First-principles data

Q: What does HSE06 give for an O vacancy near the interface of SiO2 on Si3N4 (model 2) (distance to interface 1 = 1.3 Å, in a-SiO2, Si coordination number 2) (remark: one site in one model; shallow levels aren't counted; includes a wider rearrangement of the stack)?
A: The stable charge with the Fermi level at the VBM of amorphous Si3N4 is 0.00 e and the stable charge with the Fermi level at the CBM of amorphous Si3N4 is -2 e.